Computed values

Compound & Space group & Case & Functional & Result \\
\hline
full-Heusler VFe$_2$Al & - & -2% biaxial strain parallel to (110) & SevenNet-l3i5 (machine-learned potential) & energy relative to the unstrained cell 8.141 meV/atom; mean in-plane stress, positive in tension -5.926 GPa \\
monoclinic Cu$_2$ZnSnSSe$_3$ & Cm & +2% biaxial strain parallel to (001) & PBE+D3 & energy relative to the unstrained cell 3.439 meV/atom; mean in-plane stress, positive in tension 1.346 GPa \\
K3TaO8 & I-42m & -1.5% biaxial strain in the (001) plane & r²SCAN+D3(BJ)-ATM & mean electron mass 1.53 m_e \\
orthorhombic Ni-Al compound NiAl$_2$ & Cmcm & - & DFT-PBE & density of states within about 0.2 eV of the Fermi level 0.423 states/eV per atom \\